Computed values

crystal	symmetry	theory	result
CuMgInTe3	Cm	r²SCAN+rVV10	rms displacement along one axis at 0 K (Cu) 0.055 Å; rms displacement along one axis at 0 K (Mg) 0.063 Å; rms displacement along one axis at 0 K (In) 0.044 Å; rms displacement along one axis at 0 K (Te) 0.042 Å
ziesite (Cu2V2O7)	-	r²SCAN	rms displacement along one axis at 0 K (Cu) 0.043 Å; rms displacement along one axis at 0 K (V) 0.040 Å; rms displacement along one axis at 0 K (O) 0.065 Å
SrAg2GeSe2S2	C2	r²SCAN	rms displacement along one axis at 0 K (Ag) 0.055 Å; rms displacement along one axis at 0 K (Sr) 0.053 Å; rms displacement along one axis at 0 K (Ge) 0.042 Å; rms displacement along one axis at 0 K (Se) 0.046 Å; rms displacement along one axis at 0 K (S) 0.057 Å
Au4SnP10	R3m	r²SCAN	rms displacement along one axis at 0 K (Au) 0.042 Å; rms displacement along one axis at 0 K (Sn) 0.042 Å; rms displacement along one axis at 0 K (P) 0.047 Å
Zn2Sn2Sb3P	C2	r²SCAN+rVV10	rms displacement along one axis at 0 K (Zn) 0.049 Å; rms displacement along one axis at 0 K (Sn) 0.040 Å; rms displacement along one axis at 0 K (Sb) 0.040 Å; rms displacement along one axis at 0 K (P) 0.051 Å
BiMnWO6	Cc	r²SCAN+U	rms displacement along one axis at 0 K (Bi) 0.033 Å; rms displacement along one axis at 0 K (Mn) 0.040 Å; rms displacement along one axis at 0 K (W) 0.029 Å; rms displacement along one axis at 0 K (O) 0.058 Å
ZnAl2Se2S2	C2	r²SCAN	rms displacement along one axis at 0 K (Zn) 0.049 Å; rms displacement along one axis at 0 K (Al) 0.052 Å; rms displacement along one axis at 0 K (Se) 0.043 Å; rms displacement along one axis at 0 K (S) 0.052 Å
Sr3V2O3S4	P6_3	r²SCAN	rms displacement along one axis at 0 K (Sr) 0.046 Å; rms displacement along one axis at 0 K (V) 0.043 Å; rms displacement along one axis at 0 K (O) 0.065 Å; rms displacement along one axis at 0 K (S) 0.055 Å
SrGeS2	Pmc2_1	r²SCAN	rms displacement along one axis at 0 K (Sr) 0.044 Å; rms displacement along one axis at 0 K (Ge) 0.047 Å; rms displacement along one axis at 0 K (S) 0.055 Å
Zn4MnTe5	I-4	r²SCAN+rVV10	rms displacement along one axis at 0 K (Zn) 0.050 Å; rms displacement along one axis at 0 K (Mn) 0.051 Å; rms displacement along one axis at 0 K (Te) 0.040 Å
Pd3S2	R32	r²SCAN	rms displacement along one axis at 0 K (Pd) 0.039 Å; rms displacement along one axis at 0 K (S) 0.049 Å
BaGa2O4	Cc	r²SCAN	rms displacement along one axis at 0 K (Ba) 0.040 Å; rms displacement along one axis at 0 K (Ga) 0.039 Å; rms displacement along one axis at 0 K (O) 0.059 Å
Cu2ZnSnSe3S	Cm	r²SCAN	rms displacement along one axis at 0 K (Cu) 0.054 Å; rms displacement along one axis at 0 K (Zn) 0.049 Å; rms displacement along one axis at 0 K (Sn) 0.039 Å; rms displacement along one axis at 0 K (Se) 0.043 Å; rms displacement along one axis at 0 K (S) 0.051 Å
ScGa3N4	Cm	r²SCAN	rms displacement along one axis at 0 K (Sc) 0.040 Å; rms displacement along one axis at 0 K (Ga) 0.036 Å; rms displacement along one axis at 0 K (N) 0.051 Å
Mg2MnSe3	Imm2	r²SCAN+rVV10	rms displacement along one axis at 0 K (Mg) 0.061 Å; rms displacement along one axis at 0 K (Mn) 0.052 Å; rms displacement along one axis at 0 K (Se) 0.047 Å
Ag2InGaTe2Se2	C2	r²SCAN+rVV10	rms displacement along one axis at 0 K (Ag) 0.057 Å; rms displacement along one axis at 0 K (In) 0.044 Å; rms displacement along one axis at 0 K (Ga) 0.047 Å; rms displacement along one axis at 0 K (Te) 0.043 Å; rms displacement along one axis at 0 K (Se) 0.047 Å
CdZnTe2	R3m	r²SCAN+rVV10	rms displacement along one axis at 0 K (Cd) 0.048 Å; rms displacement along one axis at 0 K (Zn) 0.052 Å; rms displacement along one axis at 0 K (Te) 0.042 Å
Li7TaO6	R3	r²SCAN	rms displacement along one axis at 0 K (Li) 0.080 Å; rms displacement along one axis at 0 K (Ta) 0.028 Å; rms displacement along one axis at 0 K (O) 0.055 Å
CuBS2	P2_1	r²SCAN	rms displacement along one axis at 0 K (Cu) 0.051 Å; rms displacement along one axis at 0 K (B) 0.064 Å; rms displacement along one axis at 0 K (S) 0.050 Å
BaRuOF4	Pbcm	r²SCAN	rms displacement along one axis at 0 K (Ba) 0.039 Å; rms displacement along one axis at 0 K (Ru) 0.033 Å; rms displacement along one axis at 0 K (O) 0.058 Å; rms displacement along one axis at 0 K (F) 0.066 Å
MgMnTe2	P-4m2	r²SCAN+rVV10	rms displacement along one axis at 0 K (Mg) 0.064 Å; rms displacement along one axis at 0 K (Mn) 0.054 Å; rms displacement along one axis at 0 K (Te) 0.045 Å
trigonal Se	P3_121	r²SCAN+rVV10	rms displacement along one axis at 0 K (Se) 0.050 Å
BaNbVO6	P3	r²SCAN	rms displacement along one axis at 0 K (Ba) 0.041 Å; rms displacement along one axis at 0 K (Nb) 0.036 Å; rms displacement along one axis at 0 K (V) 0.041 Å; rms displacement along one axis at 0 K (O) 0.061 Å
Ca3YTi4O12	Pm	r²SCAN+U	rms displacement along one axis at 0 K (Ca) 0.048 Å; rms displacement along one axis at 0 K (Y) 0.037 Å; rms displacement along one axis at 0 K (Ti) 0.038 Å; rms displacement along one axis at 0 K (O) 0.056 Å
Ag2HgSiSe2S2	C2	r²SCAN	rms displacement along one axis at 0 K (Ag) 0.061 Å; rms displacement along one axis at 0 K (Hg) 0.049 Å; rms displacement along one axis at 0 K (Si) 0.050 Å; rms displacement along one axis at 0 K (Se) 0.048 Å; rms displacement along one axis at 0 K (S) 0.055 Å
MgHg2Se2S	Cmc21	r²SCAN+rVV10	rms displacement along one axis at 0 K (Mg) 0.062 Å; rms displacement along one axis at 0 K (Hg) 0.049 Å; rms displacement along one axis at 0 K (Se) 0.047 Å; rms displacement along one axis at 0 K (S) 0.055 Å
Ag2CuAsS4	I-4	r²SCAN	rms displacement along one axis at 0 K (Ag) 0.057 Å; rms displacement along one axis at 0 K (Cu) 0.056 Å; rms displacement along one axis at 0 K (As) 0.041 Å; rms displacement along one axis at 0 K (S) 0.055 Å
Mg4MnSe5	I-4	r²SCAN+rVV10	rms displacement along one axis at 0 K (Mg) 0.061 Å; rms displacement along one axis at 0 K (Mn) 0.052 Å; rms displacement along one axis at 0 K (Se) 0.047 Å
Mg4MnTe5	I-4	r²SCAN+rVV10	rms displacement along one axis at 0 K (Mg) 0.064 Å; rms displacement along one axis at 0 K (Mn) 0.053 Å; rms displacement along one axis at 0 K (Te) 0.044 Å
SrZrGe2O7	C2	r²SCAN	rms displacement along one axis at 0 K (Sr) 0.043 Å; rms displacement along one axis at 0 K (Zr) 0.033 Å; rms displacement along one axis at 0 K (Ge) 0.035 Å; rms displacement along one axis at 0 K (O) 0.059 Å
CaAl2As2O7	R32	r²SCAN	rms displacement along one axis at 0 K (Ca) 0.051 Å; rms displacement along one axis at 0 K (Al) 0.046 Å; rms displacement along one axis at 0 K (As) 0.040 Å; rms displacement along one axis at 0 K (O) 0.061 Å
ZnMo2O4	Fd-3m	r²SCAN+U	rms displacement along one axis at 0 K (Zn) 0.041 Å; rms displacement along one axis at 0 K (Mo) 0.033 Å; rms displacement along one axis at 0 K (O) 0.052 Å